Calculated properties

Task: estimate the r2SCAN+rVV10 result for a single molybdenum adatom on Co(0001) whose surface layer is a quarter Ag (remark: not checked against measurements; functionals disagree on its spin; the added element's arrangement is assumed).
Answer: barrier for exchange with a surface atom 1.135 eV

Q: What does HSE06 ΔSCF on r2SCAN+rVV10 geometries give for a surface Zr atom (bonded to 6 O, and to N of the adsorbate; 0.8 Å below the adsorbate-free surface's top heavy atom; one of 2 alike) beside intact adsorbed Ta(NMe2)5 on bare, unpassivated (-111) surface of the monoclinic polymorph of ZrO2 (surface concentration Γ = 0.75 nm⁻²) (remark: its lab check passed, but had no case like this; partly dissociated, with a bond stretched by over 18%; its calibration, in a metal, may not carry over; less sure for a transition metal in a compound)?
A: The core-level Zr 3d5/2 binding energy (from the vacuum level of the adsorbate-free surface, calibrated to one measured line) is 186.61 eV.

Task: estimate the optB88-vdW on rev-vdW-DF2 geometries result for an ordered monolayer of the phosphonic acid C8H19O3P (R-PO(OH)2 → RPO3H* + H*, R = octyl, H* on a surface anion) on bare tetragonal SrTiO3(001), TiO2-ended (coverage 2.2 molecules nm⁻², 2 per surface cell) (remark: this kind of calculation missed its lab check; such changes were mostly too negative).
Answer: change in work function on coating (the step in the vacuum level, with no band bending) -0.66 eV

Q: What does PBE0-D3(BJ) on r2SCAN+rVV10 geometries give for the reaction Zn-O + NH3 → Zn-NH2 + H-O of one molecule with one Zn-O bond in InGaZnO4 in the amorphous state (at one 1.97 Å bond picked for a low transition state, with the attacked Zn bonded to 5 O, and the leaving O to 2 Zn, 1 Ga and 1 In at angles of 91°, 104° and 148° to the bond) (remark: barely checked against measurements; a learned potential made the glass; other bonds change too; probably about 0.2 eV too low, to judge by coupled cluster on molecules; the search is unsure in glasses with a metal; includes the molecule's move from another atom, where it may react more easily; the attacked bond doesn't fully break; a higher saddle may lie on the way)?
A: The activation barrier (from the molecule's lowest state beside the bond) is 0.62 eV.